DFT results

AMSET, without screening, in r2SCAN with spin-orbit coupling run on monoclinic copper cadmium phosphide (Cu2CdP8) (space group P21/c), temperature: 300, carriers: holes, doping: 19 finished: hole mobility at 300 K (AMSET) = 42 cm2/V·s, thermoelectric power from AMSET for 10¹⁹ holes/cm³ at 300 K = 350 μV K⁻¹, p-type PF_max (AMSET, 300 K) = 16.0 μW/(cm K²)